First-principles data

Al3Sc7 in Immm, #71, (012) face by r2SCAN -> surface energy σ 1.36 J/m2
stannite CdCu2SiTe4 by r2SCANh -> average volume per atom 27.9 Å³/atom
TiPtZn2 in F-43m, (111) surface by r2SCAN -> surface energy σ 1.68 J/m2
SbYZr in I4/mmm, #139 by r2SCAN -> average volume per atom 25.4 Å³/atom
ordered Ba0.2Sr0.8O in R-3m, #166 by r2SCAN+rVV10 -> average volume per atom 17.7 Å³/atom
CdHg2STe2 in Cmc21, #36, (110) face by r2SCAN+rVV10 -> surface energy σ 0.28 J/m2
B3Nb in C2/c, #15 by r2SCAN -> ratio of the second-largest to the largest principal plasma energy 0.98, solar absorptivity of a planar surface 38 %, daylight transmittance at a film thickness of 10 nm 25 %, Q_LSP (−ε′/ε″) at 633 nm 0.17, reflectivity at 633 nm 57 %, reflectance difference between polarizations at 633 nm 8 points
Al3Ba3N5 in C2/c, #15, temperature: 300 by PBEsol -> 4ph share of the total scattering rate of heat-carrying phonons in a PBEsol phonon BTE calculation at room temperature 10.4 %, Λ_50 (PBEsol phonon BTE, 300 K) 5.6 nm
La2O2Te in I4/mmm, temperature: 300 by Boltzmann equation in the hybrid HSE06 -> average lattice thermal conductivity at room temperature from the Boltzmann transport equation (HSE06) 7.30 W/(m·K), lowest directional lattice thermal conductivity at room temperature from the Boltzmann transport equation with HSE06 3.95 W/(m·K), lattice thermal conductivity anisotropy ratio κ_max/κ_min at room temperature (BTE, HSE06) 2.28, average phonon linewidth-to-frequency ratio at room temperature from the Boltzmann transport equation with HSE06 1.68 %, coherence fraction κ_C/κ_L at room temperature (HSE06, BTE) 1.57 %
Mn3Pd7 in C2/m, #12, (40-1) face by r2SCAN+rVV10 -> WF 4.48 eV
Ba3P4 in Fdd2, #43 by r2SCAN+rVV10 -> enthalpy of formation -1.19 eV per atom
BaBiRh in C2/m, #12 by PBEsol -> net magnetization 0.00 μB per atom
CaGa2O4 in Fd-3m, #227 by r2SCAN+U -> enthalpy of formation -2.45 eV per atom
Cu2SSe3SiZn in Cm, #8 by HSE06 -> calculated direct gap E_g^dir 1.78 eV
tetradymite-type Hf2PTe2 in R-3m, #166 by r2SCAN+rVV10 -> enthalpy of formation -1.18 eV per atom
Hf2Co in Fd-3m, (111) surface, no spin by r2SCAN (remark: perhaps lowered by a distortion) -> surface energy σ 2.01 J/m2